DFT results

a-SiO2 with 4.1 OH/nm², reaction O-H* + O-SiI3* → (O)2SiI2* + HI (later ligand exchange; following O-H* + SiI4 → O-SiI3* + HI; the grafted Si is bonded to one O of the surface), in-plane supercell area 1.45 nm² / transition-state theory on ωB97M-V//r2SCAN+rVV10 (remark: r2SCAN+rVV10 missed its lab check on barriers; one patch of a glass that a learned potential made) / log10 k (k in s⁻¹) at 100 °C -5.9 / log10 k (k in s⁻¹) at 200 °C -2.2 / log10 k (k in s⁻¹) at 300 °C 0.2 / log10 k (k in s⁻¹) at 400 °C 1.9